We ran DFT-r2SCAN on Co in Cu at 800 K and found that its ΔG_seg (bulk → GB) is -0.088 eV, its E_seg,min is -0.074 eV and its solute misfit volume is 0.419 Å³.

We ran dielectric-dependent PBE0 on the amorphous Zr0.9Sc0.1O1.95–GaN interface (remark: a learned potential made the glass) and found that its calculated energy gap of the insulator is 5.62 eV.

We ran r2SCAN+rVV10 with HSE06 band edges on a Rb2PtS2(001) (Immm)/As2Te3(201) (C2/m) junction, lattice match 2 and found that its valence band offset ΔE_v (positive if lower in As2Te3) is 0.203 eV and its conduction band offset ΔE_c (positive if lower in As2Te3) is 1.95 eV.

When a Rb2O(111) (Fm-3m)/TeO3(0001) (R-3c) junction is calculated with r2SCAN+rVV10 with HSE06 band edges, the valence band offset ΔE_v (positive if lower in TeO3) is 1.66 eV and the conduction band offset ΔE_c (positive if lower in TeO3) is 1.26 eV.

We ran r2SCAN+rVV10 with HSE06 band edges on SnSe2 on SnSb2Te4 (remark: unreliable, as it has next to no gap; this method failed a lab check: barrier for holes) and found that its valence band offset ΔE_v (positive if lower in SnSe2) is 1.32 eV.

When a film of Ir3Si(001) (I4/mcm) on HfZrO4(001) (P-1) [baddeleyite (001)] is calculated with r2SCAN+rVV10 (remark: this method failed a lab check: work of separation), the W_sep is 1.89 J/m2.

We ran r2SCAN+rVV10 on a film of SnO2(110) (P4_2/mnm) on Ca4Sb2O(001) (I4/mmm) and found that its W_sep is 1.18 J/m2, its d_min (film–substrate) is 2.22 Å and its potential step due to the interface dipole is 1.45 eV.

When a film of Li(110) (Im-3m) on TaO2(100) (P4_2/mnm) is calculated with r2SCAN+rVV10, the W_sep is 1.47 J/m2, the d_min (film–substrate) is 1.84 Å and the work function of Li minus that of TaO2 is -1.20 eV.

When CuPd(110) on Y2O3(110) (bixbyite structure) is calculated with r2SCAN+rVV10, the equilibrium interfacial distance d_0 is 2.12 Å.

We ran DFT-r2SCAN on cubic titanium silicide Ti3Si (No. 221) (partner: Mg(0001), face: (1 1 1)) and found that its r2SCAN work of adhesion to Mg(0001) is 2.07 J/m2, its wetting ratio W_ad/2γ with Mg(0001) (r²SCAN) is 1.69 and its specific interfacial energy in contact with magnesium (0001) using the r2SCAN functional is 0.45 J/m2.

When a MoTe2(0001) (P6_3/mmc)/RuP2(001) (Pnnm) junction is calculated with r2SCAN+rVV10 with HSE06 band edges, the valence band offset ΔE_v (positive if lower in RuP2) is -0.0789 eV and the conduction band offset ΔE_c (positive if lower in RuP2) is 0.0837 eV.

We ran r2SCAN+rVV10 with HSE06 band edges on a film of ScGe(111) (Cmcm) on RbLuO2(10-11) (R-3m) (remark: this method failed a lab check: a barrier's change between two metals on one substrate) and found that its n-type Schottky barrier is 1.46 eV and its p-type Schottky barrier is 3.71 eV.